DFT results

1. Cs2TaNbO6 (Fm-3m): PBE (remark: without LO-TO splitting) highest zone-center phonon frequency 728 cm⁻¹
2. ordered Cd0.5Zn0.5Te (P-4m2, #115), uniaxial strain ε = -1.5% along [100]: PBEsol (remark: without LO-TO splitting) highest zone-center phonon frequency 175 cm⁻¹
3. ThRu2 (Fd-3m), +2% biaxial strain in the (001) plane, other dimensions held: PBEsol (remark: without LO-TO splitting) highest zone-center phonon frequency 225 cm⁻¹
4. hexagonal WC (P-6m2), +1.2% shear strain between [1-100] and [11-20]: SevenNet-0 (machine-learned potential) (remark: without LO-TO splitting) highest zone-center phonon frequency 468 cm⁻¹